| Formula | Space group | System | Method | Result |
|---|---|---|---|---|
| NiCaGe3 | Cmmm, No. 65 | - | r²SCAN | Fermi-level density of states 0.32 per eV per atom |
| Np2TlF8 | C2/m, No. 12 | - | r2SCAN+U | computed bandgap 0.0 eV |
| Nb2TiTe4Se2 | R3m, No. 160 | - | r2SCAN+rVV10 | principal EFG component Vzz at the Ti site -4.55 ×10²¹ V/m²; EFG asymmetry parameter η at the Ti site 0.00; absolute value of the nuclear quadrupole coupling constant of titanium 27.2 MHz; highest Ti NQR frequency 5.82 MHz |
| PtCo5Ti6 | Immm, No. 71 | - | r²SCAN | d ln M/d ln V 1.79; B 169 GPa |
| Ir7Zr4Si6 | Im-3m, No. 229 | - | r²SCAN | average Bader charge of Zr 1.84 e; average Bader charge of Ir -1.45 e; average Bader charge of Si 0.47 e |
| Sn4AuNi2 | R-3m, No. 166 | - | r²SCAN | bulk modulus B0 101 GPa |
| SrEuI2F2 | P4mm | - | r2SCAN+rVV10 shifted to the HSE06 gap | ordinary refractive index at 589 nm 1.90; nc(589 nm) 1.84 |
| Zr2BaSe4 | Cmcm, No. 63 | - | r2SCAN+rVV10 | ε2 at 0.5 eV excluding the intraband (Drude) term 22; ε2 at 0.75 eV excluding the intraband (Drude) term 8.8; ε2 at 1 eV excluding the intraband (Drude) term 4.6; ε2 at 1.25 eV excluding the intraband (Drude) term 4.3; ε2 at 1.5 eV excluding the intraband (Drude) term 5.2; ε2 at 2 eV excluding the intraband (Drude) term 7.0 |
| TlOsP2O8 | P-3, No. 147 | 189Os Mössbauer spectroscopy | r²SCAN | osmium isomer shift δIS (rel. to Ir-189 source) 0.26 mm/s |
| Zr2V4Co3C3 | C2/c | - | r²SCAN | magnetic moment per atom 0.0 μB/atom |
| MnCd3Te4 | Pmm2, No. 25 | - | r2SCAN+rVV10 | electron effective mass along [100] 0.16 m_0; b-axis electron effective mass 0.19 m_0; electron m* (∥ c) 0.22 m_0 |
| Cs3Se2O8 | C2, No. 5 | - | r²SCAN | m*_DOS (electrons) 19 m_0; 300 K effective density of conduction-band states NC 2.1e+21 cm⁻³; CB1–CB2 separation within the CBM spin channel 3.68 eV; opposite-spin CB edge relative to the overall CB minimum 3.62 eV; hole eff. mass 20 m_0; hole DOS effective mass 10 m_0 |